DFT results

We ran r²SCAN + harmonic transition-state theory on diffusion of interstitial P in Al3Sc in Pm-3m (remark: not checked against measurements; most of the impurity would be trapped at vacancies, so a measured diffusivity would be lower) and found that its log10 of the diffusivity in m²/s (100 °C) is -31.9, its log10 of the diffusivity in m²/s (400 °C) is -20.6, its log10 of the diffusivity in m²/s (800 °C) is -15.4, its activation energy of diffusion (Arrhenius slope at 400 °C) is 1.87 eV and its log10 of the diffusion prefactor D0 in m²/s (400 °C) is -6.6. We ran r²SCAN+rVV10 + harmonic transition-state theory on rescaled r²SCAN geometries and vibrations on diffusion of interstitial Br in Ru in P6_3/mmc (in the fastest direction, within the (001) plane) (remark: not checked against measurements; the small cell strains the interstitial, raising its energy; the small cell strains the saddle, raising its energy; most of the impurity would be trapped at vacancies, so a measured diffusivity would be lower) and found that its log10 of the diffusivity in m²/s (100 °C) is -15.1, its log10 of the diffusivity in m²/s (400 °C) is -11.3, its log10 of the diffusivity in m²/s (800 °C) is -9.5, its activation energy of diffusion (Arrhenius slope at 400 °C) is 0.64 eV and its log10 of the diffusion prefactor D0 in m²/s (400 °C) is -6.5. We ran PBEsol + harmonic transition-state theory on rescaled r²SCAN geometries and vibrations on diffusion of interstitial H in Ni2Si in Pnma (no tunneling, in the slowest direction, along [100]) (remark: not checked against measurements; reaching this path from the most stable site may cost more) and found that its log10 of the diffusivity in m²/s (100 °C) is -13.8, its log10 of the diffusivity in m²/s (400 °C) is -10.3, its log10 of the diffusivity in m²/s (800 °C) is -8.8, its activation energy of diffusion (Arrhenius slope at 400 °C) is 0.57 eV and its log10 of the diffusion prefactor D0 in m²/s (400 °C) is -6.1. When diffusion of interstitial N in Pd in Fm-3m is calculated with RPBE + harmonic transition-state theory on rescaled r²SCAN geometries and vibrations (remark: the same calculation in r2SCAN missed its lab check on diffusivities; run without spin, though r2SCAN would give the crystal moments), the log10 of the diffusivity in m²/s (100 °C) is -18.4, the log10 of the diffusivity in m²/s (400 °C) is -13.1, the log10 of the diffusivity in m²/s (800 °C) is -10.7, the activation energy of diffusion (Arrhenius slope at 400 °C) is 0.87 eV and the log10 of the diffusion prefactor D0 in m²/s (400 °C) is -6.6.